DFT results

We ran r2SCAN+rVV10 on I41/amd TiO2(112) on Pm-3m TlCl(100) and found that its interface separation energy is 0.237 J/m2, its shortest interatomic distance across the interface is 3.05 Å and its interfacial dipole shift is 0.483 eV. When a NdAlO$_3$(11$\bar{2}$0) [R$\bar{3}$c]/ZnTe(110) [F$\bar{4}$3m] stack is calculated with r2SCAN+rVV10, the interface separation energy is 0.707 J/m2, the shortest interatomic distance across the interface is 1.98 Å and the interfacial dipole shift is -0.571 eV. When a Li(100) [Im$\bar{3}$m]/CoSi(100) [P2$_1$3] stack is calculated with r2SCAN+rVV10, the interface separation energy is 2.13 J/m2, the shortest interatomic distance across the interface is 2.37 Å and the work function of Li minus that of CoSi is -1.55 eV. We ran r2SCAN+rVV10 on an Ag(100) [Fm$\bar{3}$m]/Sb$_2$S$_3$(100) [Pnma] stack (remark: this method failed a lab check: work of separation) and found that its interface separation energy is 0.670 J/m2. We ran r2SCAN+rVV10 on Cmcm AgCuS(110) on P4/nmm BiOBr(001), fit 2 and found that its interface separation energy is 0.454 J/m2, its shortest interatomic distance across the interface is 2.70 Å and its interfacial dipole shift is -0.790 eV. When P213 PtAl(100) on R-3c LaCuO3(01-12) is calculated with r2SCAN+rVV10, the interface separation energy is 3.99 J/m2, the shortest interatomic distance across the interface is 1.75 Å and the work function of PtAl minus that of LaCuO$_3$ is -1.82 eV. When I4/mmm In(001) on C2/m TaSb2(20-1) is calculated with r2SCAN+rVV10, the interface separation energy is 1.13 J/m2, the shortest interatomic distance across the interface is 2.92 Å and the work function of In minus that of TaSb$_2$ is -0.872 eV. When a ScNbO$_4$(010) [P2/c]/Ge$_2$ON$_2$(010) [Cmc2$_1$] stack is calculated with r2SCAN+rVV10, the interface separation energy is 2.10 J/m2, the shortest interatomic distance across the interface is 1.85 Å and the interfacial dipole shift is -1.54 eV. When a Ti$_3$Al(0001) [P6$_3$/mmc]/Ho(0001) [P6$_3$/mmc] stack is calculated with r2SCAN+rVV10, the interface separation energy is 3.27 J/m2, the shortest interatomic distance across the interface is 2.86 Å and the work function of Ti$_3$Al minus that of Ho is 1.10 eV. We ran r2SCAN+rVV10 on I-42d ZnSnP2(110) on F-43m DyNiSb(110) and found that its interface separation energy is 1.68 J/m2, its shortest interatomic distance across the interface is 2.24 Å and its interfacial dipole shift is 1.19 eV. We ran r2SCAN+rVV10 on a SrSi$_6$N$_8$(100) [Imm2]/AlN(10$\bar{1}$0) [P6$_3$mc] stack and found that its interface separation energy is 3.27 J/m2, its shortest interatomic distance across the interface is 1.78 Å and its interfacial dipole shift is 1.84 eV. We ran r2SCAN+rVV10 on a Sr$_2$Ru$_3$O$_{10}$(100) [C2/m]/Ru(10$\bar{1}$0) [P6$_3$/mmc] stack and found that its interface separation energy is 2.31 J/m2, its shortest interatomic distance across the interface is 1.81 Å and its work function of Sr$_2$Ru$_3$O$_{10}$ minus that of Ru is -0.765 eV. When a HoMg(110) [Pm$\bar{3}$m]/TbMg(110) [Pm$\bar{3}$m] stack is calculated with r2SCAN+rVV10, the interface separation energy is 2.27 J/m2, the shortest interatomic distance across the interface is 3.27 Å and the work function of HoMg minus that of TbMg is 0.0597 eV. We ran r2SCAN+rVV10 on a HfB$_2$(11$\bar{2}$0) [P6/mmm]/Cu(100) [Fm$\bar{3}$m] stack, fit 4 and found that its interface separation energy is 3.83 J/m2, its shortest interatomic distance across the interface is 2.13 Å and its work function of HfB$_2$ minus that of Cu is -0.223 eV. We ran r2SCAN+rVV10 on a RuGe(100) [P2$_1$3]/C(100) [Fd$\bar{3}$m] stack and found that its interface separation energy is 3.35 J/m2, its shortest interatomic distance across the interface is 1.93 Å and its interfacial dipole shift is -0.856 eV. When a WB$_2$(0001) [P6$_3$/mmc]/ThIr$_5$(0001) [P6/mmm] stack is calculated with r2SCAN+rVV10, the interface separation energy is 6.49 J/m2, the shortest interatomic distance across the interface is 2.62 Å and the work function of WB$_2$ minus that of ThIr$_5$ is -0.585 eV. When I-4 ZnAl2Se4(100) on Cm InGa3N4(010) [wurtzite (11-20)] is calculated with r2SCAN+rVV10, the interface separation energy is 0.668 J/m2, the shortest interatomic distance across the interface is 1.88 Å and the interfacial dipole shift is 0.456 eV. When a PbTiO$_3$(100) [P4mm]/KrF$_2$(112) [I4/mmm] stack, fit 2 is calculated with r2SCAN+rVV10, the interface separation energy is 1.39 J/m2, the shortest interatomic distance across the interface is 2.01 Å and the interfacial dipole shift is -4.06 eV. When Cmcm YGe(010) on Fm-3m Cu(111) is calculated with r2SCAN+rVV10, the interface separation energy is 2.65 J/m2, the shortest interatomic distance across the interface is 2.44 Å and the work function of YGe minus that of Cu is -0.697 eV. When an YbIn(110) [Pm$\bar{3}$m]/TaN(11$\bar{2}$0) [P$\bar{6}$m2] stack is calculated with r2SCAN+rVV10, the interface separation energy is 3.17 J/m2, the shortest interatomic distance across the interface is 2.26 Å and the work function of YbIn minus that of TaN is -1.17 eV. When a RuAl(100) [Pm$\bar{3}$m]/NaInS$_2$(10$\bar{1}$4) [R$\bar{3}$m] stack is calculated with r2SCAN+rVV10 (remark: this method failed a lab check: work of separation), the interface separation energy is 2.51 J/m2. We ran r2SCAN+rVV10 on a NbB(111) [Cmcm]/LiTaO$_3$(11$\bar{2}$0) [R3c] stack (remark: this method failed a lab check: work of separation) and found that its interface separation energy is 2.23 J/m2. We ran r2SCAN+rVV10 on a BeTe(110) [F$\bar{4}$3m]/LaInO$_3$(110) [Pnma] stack, fit 2 and found that its interface separation energy is 1.15 J/m2, its shortest interatomic distance across the interface is 1.48 Å and its interfacial dipole shift is 0.964 eV. When a LuMg(110) [Pm$\bar{3}$m]/Ti$_4$O$_5$(101) [I4/m] stack is calculated with r2SCAN+rVV10, the interface separation energy is 2.78 J/m2, the shortest interatomic distance across the interface is 2.16 Å and the work function of LuMg minus that of Ti$_4$O$_5$ is 0.554 eV. We ran r2SCAN+rVV10 on I4/mmm Cs2HgO2(001) on F-43m InAs(110), fit 2 and found that its interface separation energy is 0.160 J/m2, its shortest interatomic distance across the interface is 3.82 Å and its interfacial dipole shift is -1.04 eV. When a NbN(10$\bar{1}$0) [P$\bar{6}$m2]/MgB$_7$(010) [Imma] stack is calculated with r2SCAN+rVV10 (remark: this method failed a lab check: work of separation), the interface separation energy is 1.58 J/m2. When a MgPSe$_3$(0001) [R$\bar{3}$]/Li$_2$Te(110) [Fm$\bar{3}$m] stack is calculated with r2SCAN+rVV10, the interface separation energy is 0.173 J/m2, the shortest interatomic distance across the interface is 3.17 Å and the interfacial dipole shift is -0.200 eV. When a GeAsSe(001) [Pnna]/AlSb(110) [F$\bar{4}$3m] stack is calculated with r2SCAN+rVV10, the interface separation energy is 0.178 J/m2, the shortest interatomic distance across the interface is 2.64 Å and the interfacial dipole shift is -0.210 eV. We ran r2SCAN+rVV10 on an InI(010) [Cmcm]/PbSe(100) [Fm$\bar{3}$m] stack and found that its interface separation energy is 0.380 J/m2, its shortest interatomic distance across the interface is 3.39 Å and its interfacial dipole shift is 0.0293 eV. When Fm-3m NbN(100) on Fm-3m MgO(100) is calculated with r2SCAN+rVV10 (remark: this method failed a lab check: work of separation), the interface separation energy is 0.650 J/m2. When a FeBO$_3$(0001) [R$\bar{3}$c]/BN(0001) [P6$_3$/mmc] stack is calculated with r2SCAN+rVV10, the interface separation energy is 0.288 J/m2, the shortest interatomic distance across the interface is 2.90 Å and the interfacial dipole shift is 0.338 eV. We ran r2SCAN+rVV10 on a HfTe$_2$(0001) [P$\bar{3}$m1]/LaRu$_2$(111) [Fd$\bar{3}$m] stack and found that its interface separation energy is 1.31 J/m2, its shortest interatomic distance across the interface is 2.67 Å and its work function of HfTe$_2$ minus that of LaRu$_2$ is 2.17 eV.